Simulation summary

compound	symmetry	case	theory	remark	result
FeCo4Ni2(11-20) surface	R3m	slab thickness = 3.7 Å	GGA-PBEsol	-	mean distance to the nearest neighbour 2.311 Å; distance between the film's outermost nuclei 2.387 Å; shortest distance between two atoms 2.223 Å
Nb5Al3	I4/mcm	-	GGA-PBEsol	-	calculated band gap 0.00 eV
AsP5	Cm	-	LDA	doubtful: it includes the strain energy of another functional's geometry	energy of formation 0.06 eV/atom
BeZn7Te8	Amm2	Cd substituting for Zn (site 2 of 4), 1 in 14	r²SCAN	-	lattice constant a 8.619 Å; lattice constant b 8.608 Å; lattice constant c 12.14 Å; mean distance from the doped site to its 4 nearest neighbours 2.801 Å; change in volume per atom 1.314 %
Ba3Sr2Pt(100) surface	Immm	slab thickness = 8.8 Å	v2-sregTM	-	density of states within about 0.2 eV of the Fermi level 1.021 states/eV per atom
Cu3Au-type CrPt3	-	Sb-on-Cr substitution, sublattice concentration 1/8	r²SCAN	doubtful	substitution energy 0.66 eV
Sr3Zn3Si2Ge	R32	-	HSE	-	volume 24.6 Å³/atom
NbPt3	-	(100)-oriented slab, ca. 9 Å thick, outermost platinum exchanged for nickel	HSE	-	work function 4.33 eV
Sc6Se5	C2/m	-	PET-OMat-S (machine-learned potential)	-	shear modulus (Hill average) 26.85 GPa; Young's modulus (Hill average) 70.85 GPa; Poisson's ratio (Hill average) 0.319; longitudinal speed of sound in a polycrystal 4.664 km/s; transverse speed of sound in a polycrystal 2.403 km/s; elastic Debye temperature 287.8 K
YNi4As2	P42/mnm	-	r²SCAN	-	energy of formation -0.66 eV/atom
Cu2Al3(11-20) surface	P-3m1	slab thickness = 8.2 Å	MS-B86bl	-	calculated band gap 0.00 eV
Fe4CoIr7	Cmmm	-	PBEsol+DMFT	not the ground state	largest lasting moment of a d shell in the paramagnet 1.768 μB; largest instantaneous moment of a d shell 2.400 μB; mass enhancement of the quasiparticles 2.648
PdNiCu2(10-10) surface	R-3m	slab thickness = 6.0 Å	WC	-	density of states within about 0.2 eV of the Fermi level 0.962 states/eV per atom; spin polarisation near the Fermi level -44.69 %; largest spin moment on one atom 0.645 μB
LiAuS2(100) surface	C2/m	slab thickness = 10.1 Å	GGA-PBEsol	-	ionization energy 5.83 eV
UCu2P2(11-20) surface	P-3m1	slab thickness = 3.8 Å	PBEsol+D3(BJ)-ATM	-	work function 3.89 eV
Hf4ZrSSe9	P3m1	neutral antisite Zr on the Hf sublattice (site 3 of 4), 45-atom cell, μi = μi(pure element)	LDA	doubtful: it includes the strain energy of another functional's geometry	defect formation energy -0.14 eV